Computed values

Calculations on the reaction SiH2(g) + H* → SiH3* (insertion in a surface bond) at a surface Si atom that is rebonded to a step on H-terminated Si(001)-(2×1) stepped surface whose SB step edges are rebonded (surface supercell of 4.73 nm²) with r²SCAN+rVV10 yield a Si–Si distance for the bond formed in the reaction, in the product of 2.34 Å and a formed Si-H bond length in the final state (FS) of 1.49 Å.
Calculations on surface-bound SiCl on the (111) facet of platinum (A = 1.29 nm²) with rev-vdW-DF2 yield a work function at a coverage of 7.0 per nm² of 5.32 eV and a mean atoms-in-molecules (Bader) net charge per adsorbate at 7.0 per square nanometre of 1.25 e.
With LAK on r²SCAN geometries, we obtain for a Zn atom (bonded to 4 O; 3.72 Å from the defect) at an O vacancy holding one H (charge -1; as H on metal; the missing O was bonded to 1 In and 3 Zn; nearest metals Zn at 1.5 Å, Zn at 1.8 Å, In at 2.0 Å, Zn at 2.5 Å and Zn at 3.1 Å) in amorphous In-Zn-O with In:Zn = 1:3 (remark: such values missed their lab check; a learned potential made the glass; it may ionize in a larger cell; metals trap two of the electrons, and in HSE06 such forms are almost never as stable as charge +1) a ⁶⁷Zn NMR quadrupolar coupling parameter C_Q of -12.6 MHz.
Calculations on an intermediate of the gas-phase reaction HfCp2Cl2 + HOSiH2OSiH2OH → Hf(OSiH2OSiH2OH)CpCl2 + CpH (singlet, whose only reacting bonds are the old H-O and the new Hf-O and the new H-C; path: direct proton transfer from the second OH; second reactant: a molecular model of a pair of neighbouring silanols; surface modeled: silica) with PBE0-D3(BJ)//ωB97X-D3(BJ) (remark: not checked against measurements) yield an enthalpy at 298 K with respect to the infinitely separated reactants of -61.2 kJ mol⁻¹.
With rev-vdW-DF2, we obtain for an ordered monolayer of the sulfonic acid C10H5F17O3S (R-SO3H → RSO3* + H*, R = 1H,1H,2H,2H-perfluorodecyl, H* on a surface anion) on clean (1̄11) surface of monoclinic HfO₂ (surface density 2.29 molecules per nm², 1 in each cell) (remark: this kind of calculation missed its lab check; such changes were mostly too negative) a Φ_coated − Φ_uncoated (step in E_vac at zero band bending) of -0.36 eV.
Calculations on the second transition state in the aqueous cleavage of the Si-Si bond of SiH-Si at a corner of a ten-atom cage cut from silicon and capped with H, as on a (111) face (a cluster model of silicon) by HF (3 further explicit waters, etchant at 1 mol/L, associative path; at this point: Si-Si breaks and H transfer) with ωB97M-V/SMD//B3LYP-D4 yield a Si-Si Wiberg bond order (bond to the leaving group) of 0.08, an IAO atomic charge at the Si centre of 0.71 e and a leaving-silicon IAO charge of -0.27 e.
Calculations on BaTiO₃ (perovskite, 8 f.u.) with Ba-for-Ti substitution (×1) and O vacancy (×1) (most stable configuration found, fully relaxed, monoclinic Cm, pseudocubic a ≤ b ≤ c) with r²SCAN+rVV10 (remark: not checked against measurements) yield a unit-cell edge length a of 4.030 Å, a length of lattice vector b of 4.030 Å, a lattice parameter c of 4.444 Å, a formula unit volume Vfu of 72.18 Å³, an average bond angle at the anions bridging octahedra of 163.4 degrees and a largest deviation of α, β or γ from 90° of 0.5 degrees.
Calculations on a silicon vacancy near the interface between SiO₂ and Si₀.₇₅Ge₀.₂₅(001) strained to the Si lattice (4.8 angstroms inside the Si₀.₇₅Ge₀.₂₅ from interface 2, at a site with 1 Ge and 3 Si bonds) with HSE06 (remark: one site in one model; shallow levels aren't counted; a nearby site is lower; a lower state of another sort isn't counted; includes a wider rearrangement of the stack) yield a stable charge state at the VBM of Si₀.₇₅Ge₀.₂₅ of 0.00 e and a stable charge state at the CBM of Si₀.₇₅Ge₀.₂₅ of -2 e.
With HSE06-D3(BJ)//r²SCAN+rVV10, we obtain for tetrakis(tert-butoxo)hafnium adsorbed on a full inhibitor layer of acetic acid (bound by AcOH + OH* → C2H3O2* + H2O; 3.4 per nm²) on amorphous SiO₂ with 4.1 OH/nm² (supercell area of 1.45 nm²) (remark: not checked against measurements; one patch of a glass that a learned potential made; the slab has a lower form) a molecular adsorption energy, E(surface + molecule) − E(surface) − E(molecule) of -1.18 eV.
With r2SCAN, we obtain for interstitial H at the tetragonal MoSi₂(110)/Ti-terminated TiN(111) interface (areal solute density 1/0.71 nm⁻², commensurate 4:9 surface cells, θ = 0.1°, ε(TiN) = 0.9%, 0.6%) (remark: not checked against measurements; an idealized interface, with no sites tried inside the TiN; the conductor would break within itself first) a surface segregation energy of an interstitial solute from bulk MoSi₂ onto the MoSi₂ fracture surface (< 0 when bound) of -1.59 eV.
With non-spin-polarized r²SCAN+rVV10//rev-vdW-DF2, we obtain for the TaBr₅* → TaBr₄* + Br* reaction on TaSi₂(101̄2) (remark: the same calculation in rev-vdW-DF2 missed its lab check; these minima needn't be the lowest) a forward barrier height from the neighbouring reactant-side minimum to the transition state of 0.017 eV and a reverse barrier from the local minimum just after the transition state of 0.138 eV.
With r2SCAN, we obtain for diffusion of the Sc vacancy along the metastable form of the coincidence interface of Al3Sc(111) with N-terminated wurtzite AlN(000-1) (matched at 4:13 surface cells, rotated by 13.9°, AlN strained by 3.2% and 3.2%) (remark: this method missed its lab check; an idealized interface; the clean interface may be only metastable) a segregation energy of the defect from the Al₃Sc lattice interior (negative = trapped at the boundary) of -1.25 eV.